{"formula": "clean W(110) vs. β-Si₃N₄(0001) bearing 6.0 OH/nm² and 6.0 NH/nm²", "case": "initial uptake of tetrakis(dimethylamido)hafnium after the inhibitor bis(dimethylamino)dimethylsilane (100 Pa; a layer with a one-molecule gap in each cell wherever it stays), P_prec = 10 Pa", "xc": "transition-state theory on r2SCAN+rVV10 (no better than guessing on published processes)", "remark": "this method missed its lab check on sticking probabilities; first steps on ideal surfaces, not a film's selectivity; the slab has a lower form; this approach missed its lab check on selectivity; uptake on W(110) may be too high; uptake on hydroxylated Si3N4 may be too high", "log10 of the uptake rate on W(110) over that on hydroxylated Si3N4 (150 °C)": 0.0, "log10 of the uptake rate on W(110) over that on hydroxylated Si3N4 (250 °C)": 0.0, "log10 of the uptake rate on W(110) over that on hydroxylated Si3N4 (350 °C)": 0.1}